| Crystal | Symmetry | Functional | Result |
|---|---|---|---|
| Zr4Mo2In3C3 | C2/c, #15 | DFT (r2SCAN) | partial DOS of Zr 4d states at EF per eV and Zr atom 0.48; partial DOS of Mo 4d states at EF per eV and Mo atom 0.74; partial DOS of In 5s states at EF per eV and In atom 0.013; partial DOS of In 5p states at EF per eV and In atom 0.14; partial DOS of C 2p states at EF per eV and C atom 0.065 |
| Ti4CoBi2 | I4/mcm | DFT (r2SCAN) | maximum spin moment within an atomic sphere 0.40 Bohr magnetons |
| Na2YPuO4 | P2/m, #10 | DFT (r2SCAN) | theoretical band gap Eg 0.96 eV |
| BaCuZn | C2/m | DFT (r2SCAN) | width of the hyperbolic frequency range 0.00 eV; average interband dielectric loss factor ε″ over the 800–2500 nm band 36 |